Compound & Space group & Theory & Magnetization M [μ_B/atom] \\
\hline
ordered Hf$_{0.5}$Zr$_{0.5}$Cu & Cm, #8 & r²SCAN & 0.00 \\
Hg$_5$S$_4$O$_{14}$ & P$\bar{1}$, #2 & rev-vdW-DF2 & 0.00 \\